We ran r²SCAN on W at the Σ5 (310)[001] symmetric tilt grain boundary in bcc Mo (substituting for Mo, 6.37 solute atoms per nm²) (remark: the solute's site lies off the boundary plane) and found that its min. W-Mo interatomic distance, d_min is 2.64 angstrom, its shortest W–W interatomic distance is 3.15 angstrom, its q_Bader(W solute) is -0.11 e and its extra boundary-normal displacement of the grains compared with the clean boundary (positive = expansion) is 0.01 angstrom.